Q: What does LDA give for Mg<sub>2</sub>CdZnTe<sub>4</sub> [P3m1] (P3m1 configuration, 40% heteroatomic pairs)?
A: The total energy with respect to the P3m1 configuration with 20% unlike-atom pairs is 3.375 meV atom⁻¹.

Q: What does revPBE give for Cd<sub>2</sub>HgZnS<sub>4</sub> [P3m1] (P3m1 configuration, 30% heteroatomic pairs) (remark: doubtful: it includes the strain energy of another functional's geometry)?
A: The total energy with respect to the P3m1 configuration with 20% unlike-atom pairs is 1.068 meV atom⁻¹.

Task: estimate the optB86b-vdW result for Ge2BiGaTe5 [P3m1] (P3m1 order with 10% unlike pairs) (remark: doubtful: it includes the strain energy of another functional's geometry).
Answer: total energy with respect to the P3m1 configuration with 20% unlike-atom pairs 9.229 meV atom⁻¹

Task: estimate the MACE-MPA-0 (machine-learned potential) result for Ge<sub>2</sub>BiAsTe<sub>5</sub> [P3m1] (P3m1 configuration, 10% heteroatomic pairs) (remark: doubtful: it includes the strain energy of another functional's geometry).
Answer: total energy with respect to the P3m1 configuration with 20% unlike-atom pairs 12.25 meV atom⁻¹

Q: What does GGA-PBE give for InGa<sub>2</sub>BP<sub>4</sub> [P3m1] (P3m1 configuration, 30% heteroatomic pairs)?
A: The total energy with respect to the P3m1 configuration with 20% unlike-atom pairs is -0.483 meV atom⁻¹.

Task: estimate the AM05 result for In<sub>4</sub>PAs<sub>2</sub>Sb [P3m1] (P3m1 configuration, 30% heteroatomic pairs) (remark: doubtful: it includes the strain energy of another functional's geometry).
Answer: total energy with respect to the P3m1 configuration with 20% unlike-atom pairs 0.203 meV atom⁻¹

Task: estimate the HSEsol result for Janus SnSSe (P3m1 configuration, 50% heteroatomic pairs) (remark: doubtful: it includes the strain energy of another functional's geometry).
Answer: total energy with respect to the P3m1 configuration with 20% unlike-atom pairs 2.496 meV atom⁻¹

Q: What does RPBE give for MgCdZn<sub>2</sub>O<sub>4</sub> [P3m1] (P3m1 configuration, 40% heteroatomic pairs) (remark: doubtful: it includes the strain energy of another functional's geometry)?
A: The total energy with respect to the P3m1 configuration with 20% unlike-atom pairs is -4.144 meV atom⁻¹.

Task: estimate the SevenNet-0 (machine-learned potential) result for MnZn<sub>4</sub>S<sub>5</sub> [P3m1] (P3m1 configuration, 10% heteroatomic pairs).
Answer: total energy with respect to the P3m1 configuration with 20% unlike-atom pairs 4.287 meV atom⁻¹

Q: What does r²SCAN give for Cd<sub>2</sub>Hg<sub>3</sub>ZnTe<sub>6</sub> [P3m1] (P3m1 configuration, 40% heteroatomic pairs)?
A: The total energy with respect to the P3m1 configuration with 20% unlike-atom pairs is 0.952 meV atom⁻¹.

Task: estimate the optB88-vdW result for W2SeTe3 [P-3m1] (P-3m1 order with 5% unlike pairs) (remark: doubtful: it includes the strain energy of another functional's geometry).
Answer: total energy with respect to the P3m1 configuration with 20% unlike-atom pairs 1.789 meV atom⁻¹

Q: What does LDA give for ordered PtS<sub>1.4</sub>Se<sub>0.6</sub> [P3m1] (P3m1 configuration, 30% heteroatomic pairs) (remark: doubtful: it includes the strain energy of another functional's geometry)?
A: The total energy with respect to the P3m1 configuration with 20% unlike-atom pairs is -1.328 meV atom⁻¹.

Task: estimate the PET-MAD-S 1.6 (machine-learned potential) result for SnGe5Si2 [P3m1] (P3m1 order with 40% unlike pairs).
Answer: total energy with respect to the P3m1 configuration with 20% unlike-atom pairs 0.229 meV atom⁻¹

Q: What does GGA-PBE give for PbGe<sub>2</sub>SnTe<sub>5</sub> [P3m1] (P3m1 configuration, 40% heteroatomic pairs) (remark: doubtful: it includes the strain energy of another functional's geometry)?
A: The total energy with respect to the P3m1 configuration with 20% unlike-atom pairs is 3.937 meV atom⁻¹.

Task: estimate the Stillinger-Weber (force field) result for CdHgZn<sub>2</sub>Se<sub>4</sub> [P3m1] (P3m1 configuration, 10% heteroatomic pairs).
Answer: total energy with respect to the P3m1 configuration with 20% unlike-atom pairs 0.023 meV atom⁻¹

Q: What does GFN1-xTB (tight binding) give for In<sub>2</sub>GaAlP<sub>4</sub> [P3m1] (P3m1 configuration, 40% heteroatomic pairs)?
A: The total energy with respect to the P3m1 configuration with 20% unlike-atom pairs is -43.82 meV atom⁻¹.